Simulation summary

[r²SCAN] SrAuIn₄ (Pmma): main component Vzz of the EFG tensor at Au = 17.5 ×10²¹ V/m², EFG asymmetry parameter η at the Au site = 0.59
[r²SCAN+rVV10] TeS (P1), T = 300 K: median phonon group velocity (heat-carrying modes, κ_max direction) = 1.7 km/s
[r²SCAN] Ba₄SrIn₂ (R3̄m): Curie-Weiss temperature θCW = 31 K
[r²SCAN with HSE06 band edges] Rb2Li2SiO4 (P-1), Rb on Li's site, site 2i at 0.2 0.59 0.42, in the growth that favours it most: midgap formation energy = 1.92 eV
[HSE06] Sr₃V₂O₃S₄(123̄0) slab (P6₃), terminated by Sr (out of Sr₂O) over O, S, O (out of OS), S (out of OS), VS, SrO (out of Sr₂O) and S, from the bulk band edges: VBM depth below vacuum = 4.49 eV
[r²SCAN+rVV10] TlNpI₆ (C2/m): average Bader charge of Tl = 0.63 e, average Bader charge of Np = 1.85 e, average Bader charge of I = -0.41 e
[r²SCAN] Y₃Mg₃PdPtCu (P6̄): main component Vzz of the EFG tensor at Pt = 24.1 ×10²¹ V/m², EFG asymmetry parameter η at the Pt site = 0.00
[r²SCAN+rVV10 with HSE06 band edges] 1L Bi₂Te₃ on a Pt (110) electrode (remark: the sheet didn't stay whole; this method failed a lab check: a barrier's change between two contacts, against spectra): Schottky barrier Φn = -0.575 eV, Schottky barrier Φp = 1.013 eV